Calculations on a surface O atom (bonded to Zn and Ga, and to Ga of the adsorbate; 0.6 Å below the adsorbate-free surface's top heavy atom) beside the adsorbed product of the step O-GaMe2* + H2O → O-GaMe(OH)* + CH4 (earlier: GaMe3 binds at O-H and loses Me as CH4) on amorphous InGaZnO$_4$ with 6.9 OH groups/nm² (coverage = 0.86/nm2) with r²SCAN+rVV10 (remark: one small patch, and a learned potential made the glass; the surface is metastable, as it has a lower form; the product may have lower forms) yield an O–Zn bond length of 1.88 Å, an O–Ga bond length of 1.96 Å and an O–Ga bond length to the adsorbate of 1.84 Å.